Calculated properties

Within r2SCAN, an O atom (bonded to 3 Ga; 2.84 Å from the defect) (the lower in coupling of 2 such) at an O vacancy with two H 3.9 and 4.1 Å away (charge 0; as two H on metals; the missing O was bonded to 3 Ga; the metals nearest to the vacant site are Ga at 2.1 Å, Ga at 2.1 Å, Ga at 2.8 Å, Ga at 2.9 Å and Ga at 2.9 Å) in amorphous indium-gallium oxide (1:5 In:Ga) (remark: such values missed their lab check; a learned potential made the glass; includes a lasting rearrangement of the glass) is found to have a ¹⁷O quadrupolar coupling constant C_Q of 4.83 MHz and a quadrupolar asymmetry of 0.20. An O atom (bonded to 3 In and 1 Ga at 1.94 to 2.21 Å) in amorphous In-Ga-Zn oxide (In:Ga:Zn = 10:1:1) (defect-free, quenched sample 6) was studied in LAK on r²SCAN geometries (remark: such values missed their lab check; a learned potential made the glass), where its ¹⁷O quadrupolar coupling constant C_Q equals -2.12 MHz. Within r²SCAN with semicore states, an O atom (bonded to 1 In, 2 Ga and 1 Zn at 1.88 to 2.29 Å) in amorphous In-Ga-Zn oxide (In:Ga:Zn = 1:4:1) (defect-free, quenched sample 5) (remark: such values missed their lab check; a learned potential made the glass) is found to have a ¹⁷O quadrupolar coupling constant C_Q of -4.15 MHz. Within LAK on r²SCAN geometries, an O atom (bonded to 2 In and 2 Zn at 1.95 to 2.31 Å) in amorphous In-Ga-Zn oxide (In:Ga:Zn = 5:1:6) (defect-free, quenched sample 6) (remark: such values missed their lab check; a learned potential made the glass) is found to have a ¹⁷O quadrupolar coupling constant C_Q of -2.70 MHz.